{"formula": "TaHfC", "sg": "#156", "xc": "r2SCAN meta-GGA", "volume-normalized absorption cross section of a small nanosphere in water (400–700 nm) [μm²/μm³]": 12, "volume-normalized absorption cross section of a small nanosphere in water (700–1350 nm) [μm²/μm³]": 6.2}
{"formula": "Zn5AgY2", "sg": "#63", "xc": "r2SCAN meta-GGA", "volume-normalized absorption cross section of a small nanosphere in water (400–700 nm) [μm²/μm³]": 26, "volume-normalized absorption cross section of a small nanosphere in water (700–1350 nm) [μm²/μm³]": 3.6}
{"formula": "LaSbSe", "sg": "Imm2", "xc": "r²SCAN+rVV10", "volume-normalized absorption cross section of a small nanosphere in water (400–700 nm) [μm²/μm³]": 19, "volume-normalized absorption cross section of a small nanosphere in water (700–1350 nm) [μm²/μm³]": 7.0}
{"formula": "Ni4La2SbP3", "sg": "#115", "xc": "r2SCAN meta-GGA", "volume-normalized absorption cross section of a small nanosphere in water (400–700 nm) [μm²/μm³]": 16, "volume-normalized absorption cross section of a small nanosphere in water (700–1350 nm) [μm²/μm³]": 7.4}
{"formula": "Al2GaCuRh2Hf3", "sg": "#38", "xc": "r2SCAN meta-GGA", "volume-normalized absorption cross section of a small nanosphere in water (400–700 nm) [μm²/μm³]": 13, "volume-normalized absorption cross section of a small nanosphere in water (700–1350 nm) [μm²/μm³]": 3.4}
{"formula": "AuNi9Nb2", "sg": "#123", "xc": "r2SCAN meta-GGA", "volume-normalized absorption cross section of a small nanosphere in water (400–700 nm) [μm²/μm³]": 9.0, "volume-normalized absorption cross section of a small nanosphere in water (700–1350 nm) [μm²/μm³]": 2.5}
{"formula": "Pt7Mg4Si6", "sg": "#229", "xc": "r2SCAN meta-GGA", "volume-normalized absorption cross section of a small nanosphere in water (400–700 nm) [μm²/μm³]": 10, "volume-normalized absorption cross section of a small nanosphere in water (700–1350 nm) [μm²/μm³]": 2.1}
{"formula": "Ni4Si", "sg": "I4/m", "xc": "r2SCAN meta-GGA", "volume-normalized absorption cross section of a small nanosphere in water (400–700 nm) [μm²/μm³]": 21, "volume-normalized absorption cross section of a small nanosphere in water (700–1350 nm) [μm²/μm³]": 4.1}
{"formula": "GaCu4Pt5", "sg": "#123", "xc": "r2SCAN meta-GGA", "volume-normalized absorption cross section of a small nanosphere in water (400–700 nm) [μm²/μm³]": 17, "volume-normalized absorption cross section of a small nanosphere in water (700–1350 nm) [μm²/μm³]": 4.6}
{"formula": "Zr2AuGa3", "sg": "Cm", "xc": "r2SCAN meta-GGA", "volume-normalized absorption cross section of a small nanosphere in water (400–700 nm) [μm²/μm³]": 12, "volume-normalized absorption cross section of a small nanosphere in water (700–1350 nm) [μm²/μm³]": 5.2}
{"formula": "ZnRu2La6", "sg": "#12", "xc": "r2SCAN meta-GGA", "volume-normalized absorption cross section of a small nanosphere in water (400–700 nm) [μm²/μm³]": 15, "volume-normalized absorption cross section of a small nanosphere in water (700–1350 nm) [μm²/μm³]": 4.9}
{"formula": "ScPdZnAl", "sg": "F-43m", "xc": "r2SCAN meta-GGA", "volume-normalized absorption cross section of a small nanosphere in water (400–700 nm) [μm²/μm³]": 21, "volume-normalized absorption cross section of a small nanosphere in water (700–1350 nm) [μm²/μm³]": 4.2}
{"formula": "Al3PdNi2Zr3", "sg": "#189", "xc": "r2SCAN meta-GGA", "volume-normalized absorption cross section of a small nanosphere in water (400–700 nm) [μm²/μm³]": 12, "volume-normalized absorption cross section of a small nanosphere in water (700–1350 nm) [μm²/μm³]": 3.6}
{"formula": "Au6AgCu", "sg": "#123", "xc": "r2SCAN meta-GGA", "volume-normalized absorption cross section of a small nanosphere in water (400–700 nm) [μm²/μm³]": 32, "volume-normalized absorption cross section of a small nanosphere in water (700–1350 nm) [μm²/μm³]": 0.80}
{"formula": "Al6PdLa2Si4", "sg": "#166", "xc": "r2SCAN meta-GGA", "volume-normalized absorption cross section of a small nanosphere in water (400–700 nm) [μm²/μm³]": 12, "volume-normalized absorption cross section of a small nanosphere in water (700–1350 nm) [μm²/μm³]": 5.8}
{"formula": "La6P2SeS3", "sg": "C2/m", "xc": "r²SCAN+rVV10", "volume-normalized absorption cross section of a small nanosphere in water (400–700 nm) [μm²/μm³]": 12, "volume-normalized absorption cross section of a small nanosphere in water (700–1350 nm) [μm²/μm³]": 32}
{"formula": "Al3Au2Y", "sg": "#12", "xc": "r2SCAN meta-GGA", "volume-normalized absorption cross section of a small nanosphere in water (400–700 nm) [μm²/μm³]": 14, "volume-normalized absorption cross section of a small nanosphere in water (700–1350 nm) [μm²/μm³]": 5.8}
{"formula": "ZrAsSe", "sg": "Immm", "xc": "r2SCAN meta-GGA", "volume-normalized absorption cross section of a small nanosphere in water (400–700 nm) [μm²/μm³]": 9.8, "volume-normalized absorption cross section of a small nanosphere in water (700–1350 nm) [μm²/μm³]": 5.3}
{"formula": "Nb4AlC2", "sg": "Cmcm", "xc": "r2SCAN meta-GGA", "volume-normalized absorption cross section of a small nanosphere in water (400–700 nm) [μm²/μm³]": 12, "volume-normalized absorption cross section of a small nanosphere in water (700–1350 nm) [μm²/μm³]": 4.9}
{"formula": "Sr2AgIn", "sg": "P21/m", "xc": "r2SCAN meta-GGA", "volume-normalized absorption cross section of a small nanosphere in water (400–700 nm) [μm²/μm³]": 38, "volume-normalized absorption cross section of a small nanosphere in water (700–1350 nm) [μm²/μm³]": 6.7}
{"formula": "Zn12Hf", "sg": "#139", "xc": "r2SCAN meta-GGA", "volume-normalized absorption cross section of a small nanosphere in water (400–700 nm) [μm²/μm³]": 7.8, "volume-normalized absorption cross section of a small nanosphere in water (700–1350 nm) [μm²/μm³]": 4.4}
{"formula": "Ga2ZnPtSr", "sg": "#119", "xc": "r2SCAN meta-GGA", "volume-normalized absorption cross section of a small nanosphere in water (400–700 nm) [μm²/μm³]": 29, "volume-normalized absorption cross section of a small nanosphere in water (700–1350 nm) [μm²/μm³]": 5.5}
{"formula": "YTe3", "sg": "Cmcm", "xc": "r²SCAN+rVV10", "volume-normalized absorption cross section of a small nanosphere in water (400–700 nm) [μm²/μm³]": 22, "volume-normalized absorption cross section of a small nanosphere in water (700–1350 nm) [μm²/μm³]": 1.9}
{"formula": "In2IrY8", "sg": "#12", "xc": "r2SCAN meta-GGA", "volume-normalized absorption cross section of a small nanosphere in water (400–700 nm) [μm²/μm³]": 20, "volume-normalized absorption cross section of a small nanosphere in water (700–1350 nm) [μm²/μm³]": 5.5}